First-principles data

compound & symmetry & case & theory & result \\
\hline
InGaSe2 & - & sheet & PBE+D3(BJ) & computed width of the largest electronic gap close to EF 1.371 eV; computed gap between the highest occupied and lowest unoccupied levels 1.371 eV \\
kalsilite KAlSiO₄ & P31c & Ba-for-K substitution (Ba_K), 25% Ba substitution & PBE0 & computed width of the largest electronic gap close to EF 5.024 eV; computed gap between the highest occupied and lowest unoccupied levels 0.959 eV; M_tot per cell 0.999 μ_B; largest on-site spin moment 0.062 μ_B \\